Calculated properties

1. actinium thorium telluride AcThTe6 (Amm2): r2SCAN+rVV10 daylight through a 10 nm film 53 %